Calculated properties

According to DFT-PBEsol, CaSc2FeO6 [R-3, #148] has a DOS within ~0.2 eV of EF of 0.572 states/eV per atom, a spin polarization near the Fermi level of -100 % and a maximum local spin moment of 1.709 μ_B.
According to PET-OMAD-S (machine-learned potential), In6AlAs5Sb2 [R3m, #160] has a heat of formation of -0.15 eV per atom.
According to PET-MAD-S 1.6 (machine-learned potential), WMo2NbO8 [P2/m, #10] has a bulk modulus B0 of 258 GPa.
According to MACE-MPA-0 (machine-learned potential), MoMnFeZn [F-43m, #216] has a mean atomic volume of 13.1 A^3/atom.
According to PET-OMat-S (machine-learned potential), Mo2IrNiSi2 [F-43m] has a min. optical phonon freq. at Γ (imag. as negative) of 62.28 cm-1.
At the DFT (LDA) level, CaCuO2 [Cmmm, #65] shows a DOS within ~0.2 eV of EF of 0.273 states/eV per atom.
According to HSE06+D3(BJ), ordered WS1.5Te0.25Se0.25 [P1, #1] has a computed direct gap Eg,dir of 2.025 eV.
According to DFT-PBEsol, Ni3GeSi2 [Pmm2] has a computed energy gap of 0.00 eV.
According to r2SCAN+D3(BJ), TaTiVWS8 [P2/m, #10] has a ⟨d⟩ from the W site to its 6 NNs of 2.418 Å.
At the PBE0 level, CoPS [Pca21] shows a computed direct gap Eg,dir of 3.204 eV and a median energy of optical transitions of 5.138 eV.
At the DFT (r2SCAN) level, MgLaNO [Pca21, #29] shows a unit-cell parameter a of 5.738 Å, a b of 8.110 Å, a unit-cell edge length c of 5.383 Å, a mass per unit volume of 5.124 g/cm³ and an average nearest-neighbor distance of 2.114 Å.
At the DFT (r2SCAN) level, In7N3Sb2As2 [P1] (at 2 GPa) shows a unit-cell parameter a of 6.917 Å, a b of 6.928 Å, a unit-cell edge length c of 6.955 Å, a mass per unit volume of 6.465 g/cm³, an average nearest-neighbor distance of 2.355 Å and a min. In–1NN distance of 2.188 Å.